{"compound": "clean Si(001)-2×1", "system": "reaction SiH2Cl2(g) → SiHCl2* + H* (dissociative adsorption) at neighbouring atoms of two dimers in one row (bare Ge and bare Ge), 2.36 nm² cell", "method": "r²SCAN+rVV10", "remark": "a state with two lone dangling bonds may have a lower, spin-polarized form", "length of the new Si-Ge bond in the product [Å]": 2.36, "length of the new H-Ge bond in the product [Å]": 1.53}